DFT results

[r²SCAN] CaN2Ti (P6_3/mmc, No. 194): total magnetic moment per atom = 0.00 μB/atom
[r²SCAN] Al2B4Li (Immm, No. 71): r2SCAN resistivity of a square wire of width 8 nm at 300 K = 10.5 μΩ·cm
[r²SCAN] Au2LaLiP2 (P-3m1, No. 164): total magnetic moment per atom = 0.00 μB/atom
[r²SCAN+rVV10] BiBr6Fr3 (P4_2/m, No. 84): heat of formation = -1.59 eV/atom